* MgO (Fm-3m), interstitial F, charge -1, no free-carrier scattering: r2SCAN + T-matrix and Boltzmann transport (remark: this method missed its lab check on dopants that give free carriers; the defect's scattering is probably a little low; may not be converged in the phonon mesh) threshold defect concentration (10% decrease in lattice thermal conductivity κ_lat, 300 K) 1.4e+19 cm⁻³, threshold defect concentration (50% decrease in lattice thermal conductivity κ_lat, 300 K) 2.4e+20 cm⁻³
* β-Si₃N₄ (P6₃/m, No. 176), As substitutional on N, 6h N site, neutral, As relaxed off the site, averaged over directions: PBEsol (partly with r2SCAN force constants) + T-matrix and Boltzmann transport (remark: the same calculation in r2SCAN missed its lab check; may not be converged in the phonon mesh; this method makes the pure crystal's conductivity far too high; a defect's relative effect may be much too large) threshold defect concentration (10% decrease in lattice thermal conductivity κ_lat, 300 K) 3.3e+18 cm⁻³, threshold defect concentration (50% decrease in lattice thermal conductivity κ_lat, 300 K) 4.7e+19 cm⁻³
* ZnInGaO₄ (R3m, No. 160), Ca substitutional on Ga, ordered model, charge -1, no free-carrier scattering, averaged over directions: HSE06 (partly with r2SCAN force constants) + T-matrix and Boltzmann transport (remark: the same calculation in r2SCAN missed its lab check on dopants that give free carriers; the defect's scattering is probably a little low; the real, disordered material conducts heat much less well) threshold defect concentration (10% decrease in lattice thermal conductivity κ_lat, 300 K) 9.7e+19 cm⁻³
* 3C-SiC, Ni in an interstitial position, neutral: HSE06 (partly with r2SCAN force constants) + T-matrix and Boltzmann transport (remark: the same calculation in r2SCAN missed its lab check; may not be converged in the phonon mesh) threshold defect concentration (10% decrease in lattice thermal conductivity κ_lat, 300 K) 2.5e+18 cm⁻³, threshold defect concentration (50% decrease in lattice thermal conductivity κ_lat, 300 K) 7.3e+19 cm⁻³
* wurtzite AlN (P63mc), Er on Al's site, neutral, averaged over directions: r2SCAN + T-matrix and Boltzmann transport (remark: this method missed its lab check) threshold defect concentration (10% decrease in lattice thermal conductivity κ_lat, 300 K) 1.4e+18 cm⁻³, threshold defect concentration (50% decrease in lattice thermal conductivity κ_lat, 300 K) 3.8e+19 cm⁻³
* InAs, N substitutional on As, neutral: r2SCAN + T-matrix and Boltzmann transport (remark: this method missed its lab check; the host's gap nearly or wholly closes in this functional) threshold defect concentration (10% decrease in lattice thermal conductivity κ_lat, 300 K) 2.8e+19 cm⁻³, threshold defect concentration (50% decrease in lattice thermal conductivity κ_lat, 300 K) 5e+20 cm⁻³
* corundum-type Ga₂O₃, Sb substitutional on Ga, charge +2, no free-carrier scattering, averaged over directions: r2SCAN + T-matrix and Boltzmann transport (remark: this method missed its lab check on dopants that give free carriers; the defect's scattering is probably a little low) threshold defect concentration (10% decrease in lattice thermal conductivity κ_lat, 300 K) 1.6e+20 cm⁻³
* C (Fd-3m), Si on C's site, neutral: r2SCAN + T-matrix and Boltzmann transport (remark: this method missed its lab check) threshold defect concentration (10% decrease in lattice thermal conductivity κ_lat, 300 K) 2.6e+18 cm⁻³, threshold defect concentration (50% decrease in lattice thermal conductivity κ_lat, 300 K) 4.9e+19 cm⁻³
* zinc-blende Ge₀.₅Si₀.₅ (F-43m, No. 216), Sn substitutional on Si, ordered model, neutral: PBEsol (partly with r2SCAN force constants) + T-matrix and Boltzmann transport (remark: the same calculation in r2SCAN missed its lab check; the real, disordered material conducts heat much less well) threshold defect concentration (10% decrease in lattice thermal conductivity κ_lat, 300 K) 2.3e+18 cm⁻³, threshold defect concentration (50% decrease in lattice thermal conductivity κ_lat, 300 K) 6.9e+19 cm⁻³
* alpha-Al₂O₃ (R-3c, No. 167), Co substitutional on Al, neutral, averaged over directions: PBEsol (partly with r2SCAN force constants) + T-matrix and Boltzmann transport (remark: the same calculation in r2SCAN missed its lab check) threshold defect concentration (10% decrease in lattice thermal conductivity κ_lat, 300 K) 1.5e+20 cm⁻³
* InP, Co substitutional on In, charge -1, 3 unpaired electrons, no free-carrier scattering: PBEsol (partly with r2SCAN force constants) + T-matrix and Boltzmann transport (remark: the same calculation in r2SCAN missed its lab check on dopants that give free carriers; the defect's scattering is probably a little low; leaves out scattering by the defect's spin or reorientation) threshold defect concentration (10% decrease in lattice thermal conductivity κ_lat, 300 K) 9.5e+18 cm⁻³, threshold defect concentration (50% decrease in lattice thermal conductivity κ_lat, 300 K) 1.4e+20 cm⁻³
* BN (F-43m, No. 216), Si substitutional on N, charge -1, no free-carrier scattering: HSE06 (partly with r2SCAN force constants) + T-matrix and Boltzmann transport (remark: the same calculation in r2SCAN missed its lab check on dopants that give free carriers; the defect's scattering is probably a little low) threshold defect concentration (10% decrease in lattice thermal conductivity κ_lat, 300 K) 7.8e+18 cm⁻³, threshold defect concentration (50% decrease in lattice thermal conductivity κ_lat, 300 K) 1.6e+20 cm⁻³
* baddeleyite (ZrO₂), H in an interstitial position, charge +1, no free-carrier scattering, averaged over directions: HSE06 (partly with r2SCAN force constants) + T-matrix and Boltzmann transport (remark: the same calculation in r2SCAN missed its lab check on dopants that give free carriers; the defect's scattering is probably a little low; the host's anharmonic force constants fit less well than usual) threshold defect concentration (10% decrease in lattice thermal conductivity κ_lat, 300 K) 3.7e+20 cm⁻³
* zinc-blende GaP (F-43m), interstitial Mg, charge +2, no free-carrier scattering: r2SCAN + T-matrix and Boltzmann transport (remark: this method missed its lab check on dopants that give free carriers; the defect's scattering is probably a little low) threshold defect concentration (10% decrease in lattice thermal conductivity κ_lat, 300 K) 1e+19 cm⁻³, threshold defect concentration (50% decrease in lattice thermal conductivity κ_lat, 300 K) 1.5e+20 cm⁻³
* GaAs, vacancy on Ga's site, charge -3, no free-carrier scattering: r2SCAN + T-matrix and Boltzmann transport (remark: this method missed its lab check on dopants that give free carriers; the defect's scattering is probably a little low; the change in the bonds probably reaches beyond the atoms calculated; a lower structure may have been missed; this charge state may not be the stable one) threshold defect concentration (10% decrease in lattice thermal conductivity κ_lat, 300 K) 5.4e+18 cm⁻³, threshold defect concentration (50% decrease in lattice thermal conductivity κ_lat, 300 K) 7.3e+19 cm⁻³
* rutile GeO2 (P42/mnm), Al on Ge's site, charge -1, no free-carrier scattering, averaged over directions: HSE06 (partly with r2SCAN force constants) + T-matrix and Boltzmann transport (remark: the same calculation in r2SCAN missed its lab check on dopants that give free carriers; the defect's scattering is probably a little low) threshold defect concentration (10% decrease in lattice thermal conductivity κ_lat, 300 K) 1.6e+20 cm⁻³